First-principles data

| crystal | symmetry | case | experimental value | functional | remark | calculated band gap [eV] |
|---|---|---|---|---|---|---|
| InBiSb2S3Te3 | Pm | - | - | HSE06+D3(BJ) | - | 0.57 |
| FeSi2 | Fm-3m | - | FeSi2 (orthorhombic β, Cmce): band gap = 0.85 eV (298 K, direct) | AM05+SOC | - | 0.00 |
| C4H6N4O3Se2 | P-1 | - | - | PBEsol+D3 | - | 3.17 |
| SrPd2In | Pmma | - | - | r2SCAN | - | 0.00 |
| Li6TaBiO8 | Fmm2 | - | - | HSE06 | - | 3.88 |
| NaBaCdAs | P4/nmm | - | - | HSE06 | - | 0.00 |
| Fe2Pt2PdMn2Ni | C2/m | - | - | HSE06 | doubtful: it relaxed to a cell whose proportions differ from the given one's by over 8% | 0.00 |
| CaVS3 | Pnma | - | - | r2SCAN | - | 0.00 |
| MgGa2GeN4 | Amm2 | - | - | PBEsol | doubtful: it relaxed to a cell whose proportions differ from the given one's by over 8% | 0.33 |
| Au2Pd3NiIn2 | Amm2 | - | - | HSE06 | - | 0.00 |
| ordered Ba0.5Sr0.5HfO3 | R3m | at the lattice parameters of BaSrTi2O6 | - | HSE06 | - | 5.48 |
| ordered Cs0.5Na0.5BiTi2O6 | Amm2 | - | - | DD-RSH-CAM | - | 5.31 |
| tetragonal SiS2 | I-42d | at 1.5 GPa | - | HSE06 | - | 4.02 |
| Ba4AgAu2Bi | R3m | R3m order with 75% unlike pairs | - | HSE06 | - | 0.00 |
| V2Ru3Ir3 | R-3m | strained +5.4% in shear between [0001] and [11-20] | - | HSE06 | - | 0.00 |
| stannite-type Cu2CdSnTe4 | - | uniaxial strain ∥ [100]: -1.5% | - | r2SCAN0 | - | 1.39 |